At the r²SCAN level, Al6PAs5 (R3) shows a formation energy of -0.64 eV per atom. According to r²SCAN, MgS (P63mc) (input structure in space group P63mc) has a formation energy of -1.67 eV per atom. In experiments on MgS (Fm-3m), the formation enthalpy is -347 kJ/mol (298 K). According to GGA-PBEsol, Co5Ni3Fe2 (Amm2) has a formation energy of 0.01 eV per atom. At the r2SCAN+D3(BJ) level, Bi2Se2ICl (P3m1) shows a formation energy of -0.69 eV per atom. At the r²SCAN level, MoAl5 (R-3c) shows a formation energy of -0.26 eV per atom. At the GGA-PBEsol level, ordered GaTe0.5Se0.5 (Ima2) shows a formation energy of -0.29 eV per atom. According to MACE-MPA-0 (machine-learned potential), Au7Cu2In2 (Immm) has a formation energy of -0.09 eV per atom. According to MACE-MPA-0 (machine-learned potential), Ti3Mo13 (Amm2) has a formation energy of -0.10 eV per atom.